Calculated properties

* aluminum nitride, N self-interstitial next to Hf replacing Al, charge +1, spin 1/2, about C1 symmetry, nucleus: N with 4 Al at 1.86 to 1.90 Å, 3.68 Å from the atom with the most spin, mean of 2 alike: r2SCAN on HSE06 geometries e²Qq/h (¹⁴N) -0.41 MHz, net unpaired spin inside the atomic Voronoi polyhedron 0.033 electrons